Simulation summary

| formula | case | functional | distance from the Ge atom to its nearest neighbour, O (charge +1) [Å] | displacement of the Ge atom from the lattice site (charge +1) [Å] | distance from the Ge atom to its nearest neighbour, O (charge -1) [Å] | displacement of the Ge atom from the lattice site (charge -1) [Å] |
|---|---|---|---|---|---|---|
| rhombohedral lanthanum aluminate | germanium substitutional on lanthanum (GeLa) | DD-RSH-CAM | 1.83 | 1.14 | 2.01 | 0.62 |